{"formula": "fluorinated (-111) facet of m-HfO2 carrying 18.3 F per nm²", "case": "one impact of a neutral 5 eV F atom, normal incidence, aimed 0.1 Å from the highest Hf atom, on a line passing 0.54 Å from an F 1.8 Å above the top and 0.10 Å from an Hf at the top, slab at 0 K", "xc": "r2SCAN molecular dynamics", "remark": "not checked against measurements; one trajectory, not a mean", "relaxed F depth below the highest host atom (negative above), for the F that stays [Å]": -1.3, "N_broken, slab bonds still broken between remaining atoms after relaxing": 0.00}